With MACE-MPA-0 (machine-learned potential), we obtain for TaMoC$_{2}$ (space group P$\bar{6}$m2) an elastic modulus C$_{44}$ of 65.81 GPa, a Hill-averaged Poisson ratio of 0.358, a polycrystalline longitudinal sound velocity of 6.700 km s⁻¹, a shear sound speed (polycrystalline) of 3.147 km s⁻¹ and a Debye temperature from elastic wave velocities of 474.9 K.

With PBE+D3(BJ), we obtain for a freestanding sheet of VOCl (space group Pmmn) (1-layer) a mean NN distance of 2.082 angstrom and an a-axis length of 3.324 angstrom.

With HSE06@PBE, we obtain for a sheet of gamma-GaSe (space group R3m) (2 layers) an electron affinity (EA) of 3.5 eV. As measured, GaSe (phase not stated) has an electron affinity of 3.35 eV.

Calculations on the (110) surface of Ru2Pt (space group C2/m) (7.8 Å film) with PBEsol yield a surface energy of 3.2 J m-2.

Calculations on the (0001) surface of beta-Ge3N4 (space group P63/m) (4.7 Å film) with PBEsol yield an electron affinity (EA) of 5.8 eV.

Calculations on the (100) surface of GaAl2Sb3 (space group Imm2) (8.7 Å film) with PBEsol yield a surface energy of 0.6 J m-2.

With MACE-MPA-0 (machine-learned potential), we obtain for the (100) surface of MoOS (space group Cmmm) (13.8 Å film) a surface energy of -0.3 J m-2.

With PW91, we obtain for a neutral Ni-on-Co antisite defect in CoNi$_{2}$S$_{4}$ (space group I4$_{1}$/amd) (28-site supercell, all Δμ = 0 relative to the elemental phases) (remark: doubtful: it includes the strain energy of another functional's geometry) an energy of formation of 0.1 eV.